Neutral interstitial P (P_i) in In6AlP5Sb2 (P1) (28-atom cell, from the pure elements) was studied in r²SCAN (remark: doubtful), where its ΔEf equals 2.28 eV.

Sr2Pd3CuZn4 (P-4m2) was studied in PBEsol, where its bulk modulus equals 78 GPa.